ordered Ge0.3Si0.7 (No. 160) by Tersoff (force field) → volume 20.8 Å³/atom